DFT results

At the DFT (r2SCAN) level, a dilute Al solute in Y$_{3}$NiIr$_{2}$In$_{3}$ (space group P-62m) (remark: it replaces In) shows a solution energy referenced to the solute chemical potential at saturation of 0.31 eV and a volume difference relative to the pure host of -5.7 Å³ per solute atom. At the r2SCAN with HSE06 band edges level, a Ce$_{Si}$ center in diamond cubic Si (space group Fd-3m) (Δμ at the growth limit of lowest defect ΔH$_{f}$) shows a formation energy (E$_{F}$ = E$_{g}$/2) of 4.14 eV. According to hybrid DFT (HSE06), the (Ta$_{Zr}$ + Al$_{Zr}$) complex in monoclinic ZrO$_{2}$ (remark: the host may rearrange around Al_Zr–Ta_Zr(+2); shallow levels aren't counted) has a highest stable q of 2 e. According to hybrid DFT (HSE06), a Cd$_{Ag}$ center in Ag$_{2}$CdGeS$_{4}$ (space group Pmn2$_{1}$) (remark: further charges may be stable) has a charge-state transition level (+1/0) referenced to the VBM of 1.73 eV and a charge-state transition level (+1/0) under the CBM of 0.03 eV. At the r2SCAN with HSE06 band edges level, a Zr$_{C}$ center in Si$_{2}$(CN$_{2}$)N$_{2}$ (space group Aea2) (remark: further charges may be stable) shows an E$_{ZPL}$ (electron capture, initial charge +1) of 3.88 eV, a lattice reorganization energy λ (e⁻ capture, initial q = +1) of 1.07 eV, a luminescence peak if a centre of charge +1 captures an electron radiatively of 2.81 eV and a FWHM at room temperature of the luminescence from electron capture by a centre of charge +1 of 0.69 eV. At the r2SCAN with HSE06 band edges level, interstitial H in BeZnGe2As4 (space group I-4) (in the growth that favours it most) shows a formation energy in the +1 charge state with the Fermi level at the valence band maximum of 1.35 eV and a formation energy in the -1 charge state with the Fermi level at the valence band maximum of 3.03 eV. According to DFT (r2SCAN), a (001)-oriented surface of Ga(SO$_{4}$)F (space group P-1) (top layer a half layer of Ga, then O) has an out-of-plane displacement of outer gallium atoms (positive away from the slab centre) of -1.57 Å. At the hybrid DFT (HSE06) level, the (H$_{i}$ + La$_{Hf}$) complex in zircon-type HfSiO$_{4}$ (remark: shallow levels aren't counted) shows a highest stable q of 2 e and a min. stable charge state of -2 e. According to DFT (r2SCAN), the (101) surface of BiGa2S4 (space group P4/nnc) (ending in half a plane of S over half a plane of Ga, half a plane of S, S, Ga, S and Bi, from the bulk band edges) has a conduction band minimum below the vacuum level of 3.7 eV. At the r2SCAN+U level, the (021) surface of SrNiRuO6 (space group C2) (ending in O over O and Ni) shows a work function Φ of 5.9 eV. At the r2SCAN with HSE06 band edges level, a Si$_{V}$ center in SrV$_{2}$O$_{6}$ (space group C2/m) (remark: The perfect crystal gains by a distortion that a defect or a carrier set off in another calculation, so it is probably unstable at 0 K, and these numbers are for the undistorted form) shows an unpaired-electron count n$_{unp}$ at a net charge of +2 of 1, an unpaired-electron count n$_{unp}$ at a net charge of +1 of 0.00 and an unpaired-electron count n$_{unp}$ at a net charge of -1 of 0.00. According to DFT (r2SCAN), a (01-15)-oriented surface of BaMg$_{2}$(PO$_{4}$)$_{2}$ (space group R-3) (top layer O, then O) has a surface energy per unit area of 0.9 J/m^2. At the r2SCAN+rVV10 level, the (110) surface of Ba4P2O (space group Cmce) (ending in Ba over Ba and P) shows a mean in-plane tensile surface stress of 0.5 N/m. At the hybrid DFT (HSE06) level, a (101)-oriented surface of ScIn(AsO$_{4}$)$_{2}$ (space group I-4m2) (top layer Sc, then 2 O, from the bulk band edges) shows a conduction band minimum below the vacuum level of 3.0 eV. According to r2SCAN with HSE06 band edges, O vacancy in LiNbO3-type ZnTiO3 (space group R3c) has a charge-state transition level (+2/0) referenced to the VBM of 3.26 eV, a charge-state transition level (+2/0) under the CBM of 1.31 eV, a charge-state transition level (0/-1) referenced to the VBM of 4.38 eV and a charge-state transition level (0/-1) under the CBM of 0.18 eV. According to DFT (r2SCAN), ScCuGe (space group P-62m) has a NN Cu–Ge separation of 2.51 Å and a NN Sc–Ge separation of 2.77 Å.